First-principles data

| Compound | System | Functional | Cu Hirshfeld charge [e] | Hirshfeld charge on the N,N'-dimethyl-2,4-pentanediiminato ligand [e] | Hirshfeld charge on the dimethyl sulfide ligand [e] |
|---|---|---|---|---|---|
| gaseous Cu(nacnac)(SMe2) | name: (dimethyl sulfide)(N,N'-dimethyl-2,4-pentanediiminato)copper | ωB97X-D3(BJ) | 0.28 | -0.41 | 0.13 |